Formula & Case & Theory & Remark & E$_{t}$ − E$_{v}$ (+2/+1), a-La$_{2}$O$_{3}$ [eV] & Separation between the amorphous La$_{2}$O$_{3}$ conduction-band edge and the +2/+1 trap level, E$_{C}$ − E$_{t}$ [eV] & E$_{t}$ − E$_{v}$ (+2/+1), a-SiO$_{2}$ [eV] & Separation between the amorphous SiO$_{2}$ conduction-band edge and the +2/+1 trap level, E$_{C}$ − E$_{t}$ [eV] \\
\hline
vacant O site near the boundary between non-crystalline La$_{2}$O$_{3}$ and non-crystalline SiO$_{2}$ & d = 0.1 Å from interface 2 into a-SiO$_{2}$, first shell 2 La / 1 Si & hybrid DFT (HSE06) & one site in one model; a metastable level; a nearby site is lower; a lower state of another sort isn't counted; includes a wider rearrangement of the stack; not converged with the cell's size; this method missed its lab check & 3.69 & 1.04 & 5.85 & 1.62 \\